Simulation summary

r2SCAN+rVV10 run on MgCd2ZnTe4 (space group I-4), (110) surface, ending in Te over MgCd, from the bulk band edges finished: EA = 3.9 eV
r2SCAN+rVV10 with HSE06 band edges run on Bi2Se3 (space group C2/m), Mg on Bi's site, site 4i at 0.23 0 0.7, in the growth that favours it most finished: ΔEf(q = +1) with the Fermi energy at the VBM = -0.01 eV, ΔEf(q = -1) with the Fermi energy at the VBM = 1.11 eV
r2SCAN with HSE06 band edges run on MgB2C2 (space group Cmce), interstitial C (remark: further charges may be stable) finished: transition level ε(0/1-) measured from the VBM = 0.74 eV, transition level ε(0/1-) measured down from the CBM = 1.15 eV, transition level ε(1-/2-) measured from the VBM = 1.21 eV, transition level ε(1-/2-) measured down from the CBM = 0.68 eV
DFT-r2SCAN run on Heusler Co2MnGa (space group Fm-3m), dilute Cu solute (remark: it replaces Co) finished: ΔH_soln (at solute saturation) = -0.23 eV, volume change ΔV = 3.9 Å³ per solute atom
r2SCAN with HSE06 band edges run on Ga(IO3)3 (space group P63), interstitial H finished: transition level ε(1+/1-) measured from the VBM = 3.25 eV, transition level ε(1+/1-) measured down from the CBM = 1.65 eV
DFT-r2SCAN run on CaVO3 (space group R-3c, no. 167), (10-11) face, O-terminated, with V beneath finished: E_vac − EF = 5.9 eV
DFT-r2SCAN run on MgCo2Si (space group P4/mmm), (100) surface, ending in half a plane of MgSi over 2 Co finished: local moment on the cobalt atoms nearest the surface = 1.17 μB
DFT-r2SCAN run on Ti0.5V1.5AlC (space group P63/mmc, no. 194), random alloy finished: energy of mixing = 1.6 meV per atom, alloy interaction parameter = 0.017 eV per shared site, ρ_calc = 4.72 g/cc, deviation from Vegard's law, (V − V_Vegard)/V_Vegard = -0.5 %
r2SCAN+rVV10 run on BaMnS2 (space group Cmcm), (010) surface, ending in S over Ba finished: γ_surf = 0.8 J m⁻²
DD-RSH-CAM run on La2GeI2 (space group R-3m, no. 166), H_i finished: transition level ε(1+/0) measured from the VBM = 0.65 eV, transition level ε(1+/0) measured down from the CBM = 0.02 eV
DFT-r2SCAN run on BaPr2MnS5 (space group I4/mcm, no. 140), (101) face, S-terminated, with BaMn beneath, from the bulk band edges (remark: 4f levels left out) finished: EA = 3.0 eV
DFT-HSE06 run on H-lanthanum borate (space group P21/m, no. 11), (11-1) face, O-terminated, with O and O beneath, from the bulk band edges finished: EA = 0.8 eV
r2SCAN+rVV10 with HSE06 band edges run on ordered Cd0.5Zn0.5Se (space group R3m, no. 160), F_Se, 3a position with (x, y, z) = (0, 0, 0.62) finished: transition level ε(1+/1-) measured from the VBM = 1.39 eV, transition level ε(1+/1-) measured down from the CBM = 0.34 eV
r2SCAN+rVV10 run on Na4CP2O7·2H2O (space group P-4), C and O on each other's sites, charge: 0 (remark: ends as another defect, in which an exchanged atom lies far from the site that it was given) finished: site-exchange energy for two neighboring atoms = 2.92 eV
DFT-r2SCAN run on SrTa2O6 (space group Pnma), (201) surface, ending in 2 O over SrO2, from the bulk band edges finished: EA = 2.6 eV
DFT-r2SCAN run on V3Si0.5Ga0.5 (space group Pm-3n, no. 223), random alloy finished: cell volume per atom = 13 Å³/atom
DFT-HSE06 run on double perovskite Ba2MgTeO6, (100) face, MgTeO4-terminated, with O beneath, from the bulk band edges finished: EA = 3.2 eV
r2SCAN with HSE06 band edges run on Mg2Ti3O8 (space group P63mc, no. 186), Vac_O, 6c position, (x, y, z) = (0.16, 0.84, 0.27) (remark: further charges may be stable) finished: FWHM at room temperature of the luminescence from hole capture by a centre of charge +1 = 0.58 eV
r2SCAN with HSE06 band edges run on Pr5Si2O8(SeO3)3F (space group P-1), O on F's site finished: luminescence band width at room temperature for capture of an electron by the defect with charge 0 = 0.69 eV
DFT-r2SCAN run on Ca2Fe7O11 (space group C2/m), (001) surface, ending in O over Fe and, on the other side, ending in CaO over O and Fe finished: mean surface excess energy per unit area = 1.40 J m⁻², mean tensile surface stress τ (in-plane average) = -0.7 N/m
r2SCAN with HSE06 band edges run on α-Si3N4 (space group P31c), P on N's site, site 6c at 0.0 0.69 0.04, in the growth that favours it most finished: ΔEf(q = -2) with the Fermi energy at the VBM = 13.26 eV, ΔEf(q = -3) with the Fermi energy at the VBM = 19.71 eV, ΔEf(q = -4) with the Fermi energy at the VBM = 25.74 eV
DFT-r2SCAN run on Cu2ZnGeS2Se2 (space group I-42m), random alloy finished: cell volume per atom = 20 Å³/atom
DFT-r2SCAN run on Ba3CaSb2O9 (space group C2/c), (100) surface, ending in 2 O over O finished: energy of filled surface states above the top of the valence band = 1.28 eV, depth of empty surface states below the conduction band minimum = 0.78 eV, direction-averaged surface stress (tensile positive) = 0.0 N/m
r2SCAN+U run on V3MoO6 (space group R3, no. 146), (10-11) face, O-terminated, with V, O and V beneath, from the bulk band edges finished: ionization potential = 4.9 eV
DFT-HSE06 run on Na3GaS3 (space group P21/c), (10-2) surface, ending in Na over Na, from the bulk band edges finished: EA = 1.2 eV
r2SCAN with HSE06 band edges run on alpha-zirconium tungstate (remark: only lower bounds) finished: n-type doping limit below the CBM = 0.83 eV
r2SCAN+rVV10 run on YBiTe3 (space group R3m, no. 160) finished: bulk layer spacing d = 10.45 Å, shortest distance between atoms in adjacent layers = 3.95 Å
r2SCAN+rVV10 with HSE06 band edges run on SrMg2As2 (space group P-3m1, no. 164), Mg_i (remark: further charges may be stable) finished: transition level ε(2+/1+) measured from the VBM = 1.39 eV, transition level ε(2+/1+) measured down from the CBM = 0.56 eV, transition level ε(1+/0) measured from the VBM = 1.67 eV, transition level ε(1+/0) measured down from the CBM = 0.28 eV
DFT-HSE06 run on rutile titanium dioxide, Vac_O-Mg_Ti complex (remark: sensitive to the host's soft mode; the host may rearrange around Mg_Ti–v_O(+2)) finished: transition level ε(2+/0) measured from the VBM = 0.57 eV, transition level ε(2+/0) measured down from the CBM = 2.81 eV
DFT-r2SCAN run on LaCo3Ga2 (space group P6/mmm, no. 191), (10-10) face, terminated by half a plane of Co, with Co beneath finished: direction-averaged surface stress (tensile positive) = 0.3 N/m
DFT-HSE06 run on zinc-blende gallium arsenide (space group F-43m, no. 216), Te_As finished: spin magnetic moment in the +1 charge state = 0 μB
DFT-HSE06 run on Cu2HgSiTe3S (space group Cm, no. 8), La_Hg finished: transition level ε(1+/0) measured from the VBM = 0.78 eV, transition level ε(1+/0) measured down from the CBM = 0.01 eV